Simulation summary

According to PBEsol on rescaled r²SCAN geometries, a free-standing 1.7 nm thick (110) film of gold dialuminide (space group Fm-3m) (8 atomic layers thick, [1-10] transport direction, T = 300 K) (remark: not checked against measurements) has a ballistic conductance per width (Fermi level shifted by -0.2 eV) of 15.3 G₀/nm, a ballistic conductance per width (Fermi level shifted by -0.1 eV) of 15.2 G₀/nm, a ballistic conductance per width (Fermi level shifted by +0.1 eV) of 14.9 G₀/nm and a ballistic conductance per width (Fermi level shifted by +0.2 eV) of 14.0 G₀/nm.

At the HISS + one-dimensional multiphonon theory with HSE06 coupling level, a substitutional Mn impurity at the Hf site in hafnium(IV) silicate (space group I4_1/amd) (total magnetic moment 4 μB for q = -1 and 5 μB for q = -2) (remark: other routes probably dominate; depends on where the coupling is taken; such values missed their lab check badly, and real capture can be far faster) shows a direct multiphonon capture cross-section at 300 K (hole capture at charge -2) of 4.2e-24 cm².

At the PBE0-D3(BJ)/SMD//B3LYP-D4 level, the aqueous oxidation of the Ge-H bond of Ge(GeH3)3-H (a cluster model of germanium) by peracetic acid with HF (3 further explicit waters, etchant at 1 mol/L, its parts already together, one-step oxidation) (remark: this method missed its lab check) shows a Gibbs energy of the reactant complex relative to the separated reactants (25 °C) of 17.6 kJ/mol, a Gibbs energy of the transition state relative to the separated reactants (Ge-O forms, H-O forms, Ge-H breaks and O-O breaks, 25 °C) of 86.9 kJ/mol and a Gibbs energy of the product complex relative to the separated reactants (25 °C) of -342.5 kJ/mol.

At the PBE0-D3(BJ)/SMD//B3LYP-D4 level, the aqueous cleavage of the Ga-N bond of Ga(OH)2(H2O)-NH2 (a cluster model of GaN) by HF (3 further explicit waters, etchant at 1 mol/L, a path on which the metal first binds the new group) (remark: this method missed its lab check; includes the metal's uptake of water; the metal may hold too few waters) shows a Gibbs energy of the reactant complex relative to the separated reactants (25 °C) of 2.0 kJ/mol.

According to DFT (r2SCAN), an extra Ir atom in amorphous SiO2 with one OH group to six Si (charge 0, mean over cells' lowest sites) (remark: this method missed its lab check; the glass is a bond-switching model) has a distance from Ir to its nearest atom of 1.55 Å.

According to r²SCAN with HSE06 band edges, interstitial N in cubic Sc2O3 (space group Ia-3) (remark: a lower state may be missing; such peaks were too low in GaN) has an emission peak if radiative (electron capture at charge 0) of 1.82 eV.

At the HSE06-D3(BJ)//r²SCAN+rVV10 with a ωB97M-V cluster correction level, the reaction O-SiH2(NHtBu)* + iPrOH → O-SiH2(OiPr)* + tBuNH2 (co-reactant's ligand exchange; following O-H* + SiH2(NHtBu)2 → O-SiH2(NHtBu)* + tBuNH2; the grafted Si is bonded to one O of the surface) on α-cristobalite SiO2(101) with a single-silanol density of 4.9 nm⁻² (1.63 nm² surface cell) (remark: not checked against measurements; the by-product is still bonded) shows a reaction energy (from the separated reactants to the adsorbed products, before desorption) of -0.31 eV and a desorption energy of the gaseous product of 0.12 eV.

At the rev-vdW-DF2 level, CHCHCC* → C2H2* + C2* on Al-terminated Ni2Al3(10-11) shows a C-C distance in the transition state (breaking bond) of 2.15 Å, a magnitude of the transition state's imaginary frequency (rigid slab) of 371 cm-1, a net Bader charge on the adsorbate in the transition state of -3.75 e and a zero-point correction to the forward barrier of -0.06 eV.

According to r²SCAN with half a core hole, an O atom (neighbours Zn at 1.77 Å (which has 2 O), Zn at 1.91 Å (4 O), Zn at 1.92 Å (4 O); 3.07 Å from the defect) at an O vacancy (charge +2; the missing O was bonded to 1 Ga and 2 Zn; nearest metals Ga at 1.8 Å, Zn at 2.1 Å, Zn at 2.5 Å, Zn at 3.2 Å and Zn at 3.6 Å) in amorphous Ga-Zn oxide (Ga:Zn = 1:5) (1 eV broadening, energy scale calibrated to ZnO's measured peak) (remark: not checked against measurements; a learned potential made the glass) has a peak cross-section of the O K-edge absorption (1st of 3 peaks) of 0.89 Mb, a peak cross-section of the O K-edge absorption (2nd of 3 peaks) of 0.98 Mb and a peak cross-section of the O K-edge absorption (3rd of 3 peaks) of 0.62 Mb.

At the HSE06 on r²SCAN geometries level, a Zn atom (bonded to 4 O; 3.18 Å from the defect) at interstitial H (charge +1; as a hydroxyl; nearest metals Ga at 2.5 Å, Zn at 2.6 Å, Ga at 2.7 Å, In at 2.7 Å and In at 2.8 Å) in non-crystalline In–Ga–Zn oxide with [In]:[Ga]:[Zn] = 1:1:2 (remark: such values missed their lab check; a learned potential made the glass; includes a lasting rearrangement of the glass) shows a quadrupole coupling C_Q of ⁶⁷Zn of 28.5 MHz.

According to harmonic transition-state theory on rev-vdW-DF2, the reaction ZrCp2Cl2* + H* → ZrCp2Cl* + HCl* on Si-terminated ZrSi2(021) (axes c < a < b) (remark: this method missed its lab check on barriers; a lower path, on which other bonds change too, may exist; the barrier may be far too high, as the path may not begin at the reactant's lowest pose) has a log10 of the forward rate constant in s⁻¹ (200 °C, per site at unit coverages) of -6.7, a log10 of the forward rate constant in s⁻¹ (300 °C, per site at unit coverages) of -3.2, a log10 of the forward rate constant in s⁻¹ (400 °C, per site at unit coverages) of -0.8 and a log10 of the backward rate constant in s⁻¹ (300 °C, per site at unit coverages) of 10.1.

According to ωB97M-V/SMD//B3LYP-D4 with no outer waters, ligand exchange between [WO2(C2O4)(OH)(H2O)]⁻ and C2H2O4 yielding [WO2(C2HO4)(C2O4)(H2O)]⁻ and H2O in aqueous solution (ligand, in any protonation state: oxalate) (remark: not checked against measurements, and ωB97M-V/SMD's mean absolute error on binding constants is 9.3 log units) has a log10 of the equilibrium constant at 25 °C of -2.5 and a standard Gibbs energy of reaction at 25 °C of 14.0 kJ/mol.